{"compound": "MoP", "space_group": "P-6m2", "method": "mTASK", "density of states within about 0.2 eV of the Fermi level [states/eV per atom]": 0.343, "mean Fermi velocity [10⁵ m/s]": 6.920}
{"compound": "MoCs2O2S2", "space_group": "C2/c", "system": "(001) biaxial strain, ε = -1.2%", "method": "GGA-PBEsol", "volume [Å³ per atom]": 27.7}